Calculated properties

r²SCAN+SOC run on Ba2 Na1 Sr1 (P4mm, no. 99) finished: formation energy per atom = 0.02 eV per atom
r2SCAN run on In1 Nb1 O4 (P2/c, no. 13) finished: Hill shear modulus = 68.47 GPa, VRH Young's modulus = 182.5 GPa, ν_VRH = 0.333, polycrystalline longitudinal sound velocity = 6.641 km/s, polycrystalline transverse sound velocity = 3.323 km/s